Calculated properties

PBEsol gives the (110) surface of Ca5Pd4Au intermetallic [P4/mmm, #123] (9.9 Å thick layer) a surface formation energy of 0.78 J/m^2.

r2SCAN predicts that the (110) surface of titanium palladium silicide (TiPdSi) [Pnma, #62] (9.7 Å thick layer) has a surface formation energy of 2.21 J/m^2.